Simulation summary

1. TaAu (P4/mmm), (101) surface, 11.8 Å film: DFT-LDA (remark: doubtful: it includes the strain energy of another functional's geometry) γ$_{surf}$ 2.04 J/m2
2. GaAlTe3 (Cc), (010) surface, 12.6 Å film: DFT (PBEsol) theoretical electronic band gap 0.71 eV
3. Y2Ir4NiGa3 (C222), Au substituting for Ir (site 1 of 3), 1 in 12: DFT (r2SCAN) N(E) within ~0.4 eV of E$_{F}$ 0.589 states/eV per atom
4. Sr$_{2}$IrGe (Amm2): MACE-MPA-0 (machine-learned potential) minimum optical phonon frequency ω$_{min}$ at the Γ point (imaginary modes negative) 57.78 cm⁻¹
5. WPt$_{5}$Cu$_{4}$ (P4/mmm), (110)-oriented surface, 3.9 Å film: vdW-DF (remark: doubtful: it includes the strain energy of another functional's geometry) γ$_{surf}$ 1.85 J/m2
6. fluorite-type uranium dinitride: rSCAN (remark: doubtful: it includes the strain energy of another functional's geometry) formation enthalpy -1.64 eV atom⁻¹
7. Cs2InCrCl6 (Fm-3m): MACE-MPA-0 (machine-learned potential) (remark: not the ground state) mean atomic volume 31.7 A^3/atom
8. Hf2ZrVN4 (R3m): v2-sregTM N(E) within ~0.2 eV of E$_{F}$ 0.476 states/eV per atom
9. TiPd$_{4}$Al$_{3}$ (R-3m), Ge substituting for Al (GeAl) (site 1 of 2), 1 in 12: AM05 N(E) within ~0.4 eV of E$_{F}$ 0.557 states/eV per atom
10. PtTe (R-3m), Ta substituting for Pt (TaPt), 1 in 14: r2SCAN+rVV10 lattice parameter along the a axis 3.978 Å, c-axis length 20.30 Å, mean distance between the dopant and its 6 nearest neighbours 2.692 Å, volume change per atom 1.122 %
11. yttrium orthoscandate (R3), neutral Sc-site vacancy (VSc) (site 2 of 2), 30-atom cell, from the pure elements: DFT (r2SCAN) formation energy 13.41 eV
12. Zr$_{4}$CSb$_{2}$As (P-3m1): DFT (PBEsol) formation enthalpy -0.88 eV atom⁻¹